Computed values

crystal, symmetry, system, theory, remark, result
ScTiN2, R-3m, -, PBEsol, -, shear modulus 193 GPa; Young's modulus 463 GPa
NiGaSn, #216, "(111) facet, no spin", r²SCAN+rVV10, -, surface energy 1.2 J/m²
Sc₃Pt₄Al₇, #12, (100) facet, r²SCAN, -, work function 3.8 eV
CdAlSbS, #160, silicon-on-aluminum substitution, "the study of a defect (r²SCAN+rVV10, against HSE06's band edges)", -, "defect's formation energy in mid-gap, under the growth that favours it 0.72 eV"
Bi₇GaGe₈Te₂₀, #156, -, LDA, -, formation energy -0.1 eV per atom
Mg2HgCdS4, I-42m, -, r²SCAN+rVV10, -, density 4.28 g/cm³; energy above competing phases 43 meV/atom; cohesive energy 3.30 eV/atom
YTa₂N₄, #63, isolated Cr solute atom, r²SCAN, -, heat of solution of Cr -0.77 eV; heat of solution of Cr at saturation -0.08 eV; change of volume by one atom of Cr -2.6 Å³
CaPbO3, Pnma, -, HSE06, -, calculated least direct gap 1.77 eV
TiSeCl, #11, -, r²SCAN+rVV10, -, calculated band gap 0.0 eV
Fe₄Ni₅, #123, (210) facet, r²SCAN, -, surface energy 2.8 J/m²
Zr₃GeN, #63, (130) facet, r²SCAN, "on (130), next to Zr", barrier to splitting adsorbed H2O in r2SCAN 0.27 eV; energy of H2O's fragments side by side in r2SCAN -2.68 eV; transition-state energy for splitting H2O in r2SCAN -0.654 eV
Cu3Pt3S8, R-3m, -, r²SCAN, -, net magnetic moment 0.0 μB per atom